Calculated properties

- Ag at the Σ5 (310)[001] symmetric tilt grain boundary in bcc W, substituting for W, 3.15 solute atoms per nm²: r2SCAN + Landauer transport (remark: this method missed its lab check on pure metals' clean boundaries; may not be converged) excess specific resistance relative to the clean boundary 0.48 fΩ m², RA 1.61 fΩ m², mean probability of electron backscattering at the interface 58.4 %, Landauer conductance divided by cross-sectional area 0.3623 ×10¹⁵ S/m²